DFT results

PBEsol on HSE06 geometries gives Co on Ti's site in rutile TiO2 (P42/mnm) (charge -1, spin 2, about D2h symmetry, nucleus: Co with 6 O at 1.97 to 2.01 Å, part of the defect and with the most spin) (remark: not checked against measurements; the ground state is unsure) a cobalt-59 electric quadrupole coupling constant eQV_zz/h of 177 MHz.